Within r2SCAN on r2SCAN+rVV10 geometries, a surface Ni atom (bonded to 9 Ni, and to Mo of the adsorbate; level with the adsorbate-free surface's top heavy atom) beside the adsorbed product of the step MoO2Cl2 → MoO2Cl* + Cl* on pristine nickel (111) substrate (at a coverage of 1.20/nm²) (remark: the product may have lower forms) is found to have a ground-state QTAIM charge of Ni of -0.25 e, a Q<sub>Bader</sub> of Ni (final state, incl. core-hole charge) of -0.05 e, a ground-state μ<sub>spin</sub>(Ni) of 0.40 μB and a m<sub>spin</sub> at the Ni site (core hole present) of -0.02 μB.

A surface Ni atom (bonded to H and 4 Si, and to Si of the adsorbate; 0.2 Å above the adsorbate-free surface's top heavy atom) beside intact adsorbed SiH3(NEt2) on clean (010)-oriented NiSi surface (Pnma convention, b shorter than a and c) (at a coverage of 0.89/nm²) was studied in r2SCAN on r2SCAN+rVV10 geometries (remark: the thin slab distorts; the surface is metastable, as it has a lower form), where its ground-state QTAIM charge of Ni equals -0.52 e and its Q<sub>Bader</sub> of Ni (final state, incl. core-hole charge) equals -0.12 e.